According to r2SCAN+rVV10, InSnO3 (P-31m) (-2.4% biaxial strain in the (0001) plane, other dimensions held) has a theoretical energy band gap of 1.84 eV. At the r2SCAN level, Be3HgS4 (P-43m) shows a volume per atom of 17.1 Å^3/atom. According to r2SCANh, In2Zn2O5 (P-3m1) has a theoretical direct gap Eg,dir of 2.516 eV. According to vdW-DF-cx, C₄Br₄S₃ (P1̄) has a theoretical energy band gap of 1.48 eV. At the PBEsol level, ZrSi₅N₈ (F4̄3m) shows a ΔHf of -1.09 eV per atom. At the MS-B86bl level, Na₃Ga (P4/mmm) shows a ΔHf of 0.06 eV per atom. At the MACE-MPA-0 (machine-learned potential) level, Mg₂ZnO₃ (I4/mmm) (under biaxial strain of +0.5% in the (100) plane) shows a ΔE vs. the undeformed cell of 0.508 meV per atom and a half-trace of the in-plane stress tensor (compression negative) of 1.639 GPa. According to r2SCAN, BaPb2Te3 (P-3m1) (-0.5% biaxial strain in the (0001) plane) has a volume per atom of 37.7 Å^3/atom. At the rigid-ion Morse (force field) level, BaZrTi₂O₇ (C2) shows a lowest optical-branch frequency at the BZ center (negative for an imaginary mode) of 47.53 cm^-1. At the r2SCAN level, NaSrRhF₆ (P312) (+2.4% equibiaxial strain in (0001), other strain components zero) (remark: doubtful) shows an effective mass of electrons of 5.01 mₑ. At the r2SCAN level, Al₂Mo₂AgCu₃ (P4mm) shows a density ρ of 8.090 g/cm³, a mean nearest-neighbour (NN) spacing of 2.622 Å, an a-axis length of 2.767 Å, a c of 14.59 Å and an average distance from the Al site to its first coordination shell of 2.825 Å. According to optPBE-vdW, HfSn₂TiS₈ (C2/m) (under biaxial strain of +2.4% in the (001) plane) has a volume per atom of 24.1 Å^3/atom.